[r2SCAN meta-GGA] V_Si near the SiO2/Si0.25Ge0.75(001) interface (Si0.25Ge0.75 strain-relaxed), 2.4 Å from interface 1 on the Si0.25Ge0.75 side, at a site with 2 Ge and 2 Si nearest neighbours (remark: one site in one model; the defect moves or rebonds away from this site; includes a wider rearrangement of the stack; its rebonding leaves an atom further out short of a bond; not converged with the cell's size; the same calculation in HSE06 missed its lab check): Fermi level position above the Si0.25Ge0.75 VBM where the stable charge state changes between -2 and -3 = 0.46 eV